First-principles data

r2SCAN+rVV10 run on magnesium-doped HfO2 in the polar Pca2_1 phase, Mg on 6.25% of cation sites with compensating V_O on 3.12% of O sites, (111) film, +2% biaxial strain, Hf30Mg2O62 SQS cell, homogeneous polarization switching via Pbcm with O crossing the cation planes (remark: this method missed its lab check; real films switch at far lower fields) finished: intrinsic coercive field from the path's steepest slope (forward) = 22.9 MV/cm, intrinsic coercive field from the path's steepest slope (backward) = 17.0 MV/cm
r2SCAN+rVV10 run on Pca2₁ Hf0.5Zr0.5O2 with Ge on 6.25% and Ti on 6.25% of the cation sites, fully relaxed at zero stress, one Hf14Zr14Ge2Ti2O64 special quasirandom structure, uniform switching path that exchanges the polar and spacer layers (remark: this method missed its lab check; another path to the same state is lower; real films switch at far lower fields) finished: intrinsic coercive field from the path's steepest slope (forward) = 7.6 MV/cm, intrinsic coercive field from the path's steepest slope (backward) = 8.2 MV/cm
LDA run on In-doped wurtzite Zn0.67Mg0.33O with In on 4.17% of cation sites and charge-compensating vacancies on 2.08% of cation sites, fully relaxed, one Zn29Mg16In2O48 SQS, uniform switching through the layered hexagonal (P6_3/mmc) structure (remark: the same calculation in r2SCAN+rVV10 missed its lab check; real films switch at far lower fields) finished: intrinsic coercive field from the path's steepest slope (forward) = 8.8 MV/cm, intrinsic coercive field from the path's steepest slope (backward) = 7.2 MV/cm
PBEsol run on wz-AlN with a cation-site Y concentration of 8.33%, (0001) epitaxial film, biaxial strain of +2%, alloy modelled by one Al44Y4N48 SQS, spatially uniform P reversal passing through hexagonal BN-like layers (remark: the same calculation in r2SCAN+rVV10 missed its lab check; real films switch at far lower fields) finished: intrinsic coercive field from the path's steepest slope (forward) = 23.8 MV/cm, intrinsic coercive field from the path's steepest slope (backward) = 23.8 MV/cm
LDA run on wurtzite AlN with Be on 16.7% of the cation sites and Ge on 16.7% of the cation sites, stress-free, one quasi-random Al32Be8Ge8N48 cell, uniform polarization reversal through the layered hexagonal structure (remark: the same calculation in r2SCAN+rVV10 missed its lab check; real films switch at far lower fields) finished: intrinsic coercive field from the path's steepest slope (forward) = 32.0 MV/cm, intrinsic coercive field from the path's steepest slope (backward) = 32.0 MV/cm
LDA run on Pca2₁ ZrO2 with Y on 9.38% and V on 9.38% of the cation sites, zero pressure, single Zr26Y3V3O64 SQS realization, uniform (no nucleation or domain walls) switching through the tetragonal phase (remark: the same calculation in r2SCAN+rVV10 missed its lab check; the polar phase is strongly distorted; real films switch at far lower fields) finished: intrinsic coercive field from the path's steepest slope (forward) = 9.9 MV/cm, intrinsic coercive field from the path's steepest slope (backward) = 8.5 MV/cm
r2SCAN run on O-deficient orthorhombic Pca2_1 Hf0.5Zr0.5O2 with uncompensated vacancies on 3.12% of the O sites, uniform switching through the tetragonal structure, (111) film, ε_biax = +2%, one quasirandom Hf16Zr16O62 cell (remark: the same calculation in r2SCAN+rVV10 missed its lab check; the tetragonal structure is distorted; real films switch at far lower fields) finished: intrinsic coercive field from the path's steepest slope (forward) = 11.8 MV/cm, intrinsic coercive field from the path's steepest slope (backward) = 13.6 MV/cm
PBEsol run on Hf0.75Zr0.25O2:Ge (Pca2₁, Ge on 3.12% of cation sites), zero stress, one Hf23Zr8GeO64 SQS supercell, coherent switching, oxygen moving across the cation planes, Pbcm pathway (remark: the same calculation in r2SCAN+rVV10 missed its lab check; real films switch at far lower fields) finished: intrinsic coercive field from the path's steepest slope (forward) = 16.0 MV/cm, intrinsic coercive field from the path's steepest slope (backward) = 16.3 MV/cm